Formula, Space group, System, Method, Result, observed
MoSn2, P6222, -, LDA, theoretical density 9.863 g/cm³; mean nearest-neighbor separation 2.859 Å; a-axis length 5.143 Å; unit-cell parameter c 7.351 Å; mean distance between the tin site and the 14 closest atoms 3.107 Å, -
WSe3 (tungsten selenide), Pm-3m, -, PBE, theoretical density 5.768 g/cm³; mean nearest-neighbor separation 2.474 Å; a-axis length 4.948 Å; mean distance between the selenium site and the 2 closest atoms 2.474 Å, -
CuF, P63/mmc, -, PBEsol, theoretical density 5.115 g/cm³; mean nearest-neighbor separation 2.022 Å; a-axis length 3.502 Å; unit-cell parameter c 5.047 Å; mean distance between the copper site and the 4 closest atoms 2.147 Å, -
ordered Ta0.4Nb0.6C, Immm, -, r2SCAN, theoretical density 10.38 g/cm³; mean nearest-neighbor separation 2.232 Å; a-axis length 3.162 Å; cell parameter along the b axis 4.481 Å; unit-cell parameter c 15.82 Å; mean distance between the carbon site and the 6 closest atoms 2.238 Å, -
WMoS4, P-6m2, -, PBE+D3(BJ), theoretical density 6.512 g/cm³; mean nearest-neighbor separation 2.403 Å; a-axis length 3.151 Å; unit-cell parameter c 12.10 Å; mean distance between the sulfur site and the 3 closest atoms 2.403 Å, -
CuScO2 (copper scandium oxide), R3m, -, PBE, theoretical density 4.478 g/cm³; mean nearest-neighbor separation 1.996 Å; a-axis length 3.477 Å; unit-cell parameter c 14.93 Å; mean distance between the scandium site and the 4 closest atoms 2.039 Å, -
β-brass (CuZn), Pm-3m, -, PBEsol, theoretical density 8.722 g/cm³; mean nearest-neighbor separation 2.517 Å; a-axis length 2.906 Å; mean distance between the copper site and the 8 closest atoms 2.517 Å, "density 8.32 g/cm³ (zhanghengite, calculated from X-ray cell), a = 2.959 Å (β' (B2), stable below about 450 °C)"
H2TeO3, P1, at 5 GPa, PBEsol, theoretical density 5.243 g/cm³; mean nearest-neighbor separation 1.248 Å; volume strain εV -14.62 %, H2TeO3 (phase not stated) at ambient pressure: density 3 g/cm³ (298 K)
Ga5InAs6 (gallium indium arsenide), Pmm2, -, PBEsol, theoretical density 5.360 g/cm³; mean nearest-neighbor separation 2.465 Å; a-axis length 4.050 Å; cell parameter along the b axis 12.18 Å; unit-cell parameter c 5.736 Å; mean distance between the indium site and the 4 closest atoms 2.603 Å, -
ReWS2Se2, P3m1, -, PBE+D3(BJ), theoretical density 8.997 g/cm³; mean nearest-neighbor separation 2.441 Å; a-axis length 3.185 Å; unit-cell parameter c 12.44 Å; mean distance between the rhenium site and the 6 closest atoms 2.469 Å, -
intermetallic NiIn3, P4/mmm, -, PBE, theoretical density 7.773 g/cm³; mean nearest-neighbor separation 2.854 Å; a-axis length 3.152 Å; unit-cell parameter c 8.670 Å; mean distance between the nickel site and the 12 closest atoms 2.888 Å, -
HfSi2O6, C222, -, PBEsol, theoretical density 3.586 g/cm³; mean nearest-neighbor separation 1.657 Å; a-axis length 5.188 Å; cell parameter along the b axis 9.853 Å; unit-cell parameter c 5.990 Å; mean distance between the hafnium site and the 4 closest atoms 1.935 Å, -
S, C2/m, -, PBE, theoretical density 2.619 g/cm³; mean nearest-neighbor separation 2.265 Å; a-axis length 7.224 Å; cell parameter along the b axis 3.573 Å; unit-cell parameter c 4.856 Å; interaxial angle β in the conventional cell 103.3 degrees, S (Fddd): density 2.1 g/cm³ (293 K)
ordered ZnTe0.5S0.5, P4/mmm, -, PBEsol, theoretical density 6.178 g/cm³; mean nearest-neighbor separation 2.692 Å; a-axis length 3.808 Å; unit-cell parameter c 5.384 Å; mean distance between the zinc site and the 6 closest atoms 2.692 Å, -
Ir2Cu, I4/mmm, -, PBE, theoretical density 17.85 g/cm³; mean nearest-neighbor separation 2.671 Å; a-axis length 2.721 Å; unit-cell parameter c 11.26 Å; mean distance between the iridium site and the 12 closest atoms 2.693 Å, -
intermetallic Y2IrNi, Fm-3m, -, PBEsol, theoretical density 9.358 g/cm³; mean nearest-neighbor separation 2.913 Å; a-axis length 6.726 Å; mean distance between the yttrium site and the 8 closest atoms 2.913 Å, -
ordered Cs0.5Rb0.5GeI3, P4/mmm, -, PBEsol, theoretical density 4.638 g/cm³; mean nearest-neighbor separation 3.170 Å; a-axis length 5.862 Å; unit-cell parameter c 11.72 Å; mean distance between the germanium site and the 6 closest atoms 2.931 Å, -
ordered CdS0.75Se0.25, C2/m, -, r2SCAN, theoretical density 6.157 g/cm³; mean nearest-neighbor separation 2.723 Å; a-axis length 12.95 Å; cell parameter along the b axis 3.905 Å; unit-cell parameter c 6.768 Å; interaxial angle β in the conventional cell 100.1 degrees, -
SnSbBr, P3m1, -, r²SCAN+rVV10, theoretical density 5.503 g/cm³; mean nearest-neighbor separation 2.940 Å; a-axis length 4.288 Å; unit-cell parameter c 6.070 Å; mean distance between the antimony site and the 3 closest atoms 2.814 Å, -
Cu2Mn2AsBi, P4mm, -, PBEsol, theoretical density 8.882 g/cm³; mean nearest-neighbor separation 2.589 Å; a-axis length 3.942 Å; unit-cell parameter c 6.267 Å; mean distance between the bismuth site and the 9 closest atoms 2.765 Å, -
GaAl6As6P, R3m, -, PBE, theoretical density 3.647 g/cm³; mean nearest-neighbor separation 2.460 Å; a-axis length 4.031 Å; unit-cell parameter c 69.14 Å; mean distance between the phosphorus site and the 4 closest atoms 2.427 Å, -
cubic perovskite PbSnO3, Pm-3m, -, PBEsol, theoretical density 9.173 g/cm³; mean nearest-neighbor separation 2.207 Å; a-axis length 4.075 Å; mean distance between the lead site and the 12 closest atoms 2.882 Å, PbSnO3 (phase not stated): density 8.1 g/cm³
PbBPF10, P-62m, -, PBE, theoretical density 3.930 g/cm³; mean nearest-neighbor separation 1.620 Å; a-axis length 10.30 Å; unit-cell parameter c 6.060 Å; mean distance between the lead site and the 9 closest atoms 2.642 Å, -
MgSnO2 (magnesium tin oxide), P4mm, -, PBE+D3(BJ), theoretical density 4.250 g/cm³; mean nearest-neighbor separation 2.055 Å; a-axis length 3.865 Å; mean distance between the magnesium site and the 4 closest atoms 2.001 Å, -